DFT results

rhombohedral CaZnO<sub>2</sub> in R-3m (ordered R3m structure with 50% unlike-atom pairs) was studied in DFT-r2SCAN, where its cell parameter a equals 3.228 Å, its unit-cell parameter c equals 30.70 Å, its density ρ equals 4.944 g/cm3 and its mean nearest-neighbor separation equals 2.231 Å.
rhombohedral Mo<sub>2</sub>RhPtAl<sub>4</sub> in R-3m (at 12 gigapascals) was studied in r2SCAN+rVV10 (remark: doubtful), where its spin polarization near the Fermi level equals -71.63 %.
Within DFT (LDA), tetragonal Ca<sub>2</sub>In<sub>3</sub>As<sub>3</sub> in P4mm (remark: doubtful: it includes the strain energy of another functional's geometry) is found to have an E<sub>form</sub> of -0.51 eV/atom.
SnGe3S4 in Pm was studied in rev-vdW-DF2, where its mean atomic volume equals 21.9 A^3/atom.
Within WC, tetragonal Ag<sub>4</sub>SrSe<sub>2</sub>I<sub>2</sub> in P4/mmm is found to have a computed band gap E<sub>g</sub> of 0.92 eV.
Within PBE+D3, cubic BiTe in F-43m is found to have a near-Fermi-level density of states (DOS, window half-width ≈ 0.2 eV) of 0.793 states/eV per atom, an average v<sub>F</sub> of 6.510 10⁵ m/s and a relative total energy (P-3m1 phase taken as zero) of 462.5 meV atom⁻¹.
Within DFT-PBE, Rb2GeS3 in C2/m (-0.5% biaxial strain in the (100) plane) is found to have a cell parameter a of 13.76 Å, a unit-cell parameter b of 6.967 Å, a unit-cell parameter c of 9.832 Å, a density ρ of 2.936 g/cm3, a mean nearest-neighbor separation of 2.605 Å and a min. S–1NN distance of 2.187 Å.
HfZrO4 in Pmmn (+1.5% biaxial strain in the (001) plane, other dimensions held) was studied in PBE0@PBE, where its computed E<sub>g</sub> (direct) equals 6.865 eV.
cubic Ba<sub>2</sub>ScSbO<sub>6</sub> in Fm-3m was studied in DFT-r2SCAN, where its bulk elastic modulus equals 154 GPa.
Within DFT-PBE, tetragonal Ba<sub>2</sub>MnReSb<sub>4</sub> in I-4m2 (-0.75% uniaxial strain parallel to [110]) is found to have a mean atomic volume of 29.3 A^3/atom.
tetragonal In<sub>2</sub>GaScN<sub>4</sub> in I-4 (+2.4% (100) biaxial strain, out-of-plane dimension fixed) was studied in DFT-PBE, where its computed E<sub>g</sub> (direct) equals 1.584 eV.
In2GaScAs4 in P3m1 was studied in DFT-PBEsol, where its density ρ equals 4.990 g/cm3, its mean nearest-neighbor separation equals 2.565 Å, its cell parameter a equals 4.214 Å, its unit-cell parameter c equals 13.94 Å and its mean bond length between the As site and its 4 nearest neighbours equals 2.593 Å.
rhombohedral InAlO<sub>3</sub> in R32 was studied in DFT (LDA), where its computed E<sub>g</sub> (direct) equals 3.043 eV.
In the lab, unstrained Ta2O5 (orthorhombic) shows a density of 8.02 g/cm³ (theoretical density). Ta2O5 in Pmmn (+0.75% uniaxial strain along [010]) was studied in DFT-PBEsol, where its cell parameter a equals 3.829 Å, its unit-cell parameter b equals 13.11 Å, its unit-cell parameter c equals 3.866 Å, its density ρ equals 7.560 g/cm3, its mean nearest-neighbor separation equals 1.935 Å and its min. Ta–1NN distance equals 1.909 Å.
Within DFT-PBEsol, TiCo2NiSi2 in Pmc21 is found to have a cell parameter a of 3.516 Å, a unit-cell parameter b of 7.562 Å, a unit-cell parameter c of 5.158 Å, a density ρ of 6.794 g/cm3, a mean nearest-neighbor separation of 2.345 Å and a min. Ti–1NN distance of 2.487 Å.
Within DFT-PBE, a 2D sheet of Sb<sub>2</sub>S<sub>3</sub> is found to have an ionization energy of 5.89 eV.